Simulation summary

Compound; Space group; Theory; Remark; ΔE_f [eV atom⁻¹]
In₃P₂Sb; P3m1, No. 156; PET-OMAD-S (machine-learned potential); -; -0.11
La2GaSi; Pmc21; DFT (r2SCAN); -; -0.76
AlTlBi2; I-42d; rev-vdW-DF2; doubtful: it includes the strain energy of another functional's geometry; 0.16
CdCu₂S₃SnTe; Cm, No. 8; WC; doubtful: it includes the strain energy of another functional's geometry; -0.35